compound, symmetry, case, theory, result
ReRh2Pt, P4/mmm, -, r²SCAN, E_f -0.16 eV per atom
Ag grown at 0.5 ML/s on Ag(100) held at 300 K, -, -, PBE hop and exchange barriers with kinetic Monte Carlo, fraction exchanged into the seed 0.0 %
LaRhIn2, Cmcm, (112) surface, RPBE, E_ads(C) from RPBE 3.34 eV; ΔE_CH3* (RPBE) 0.82 eV; RPBE adsorption energy of C relative to that of CH3 2.52 eV
ZrSnS4, P-3m1, -, r2SCAN+rVV10, E_f -1.16 eV per atom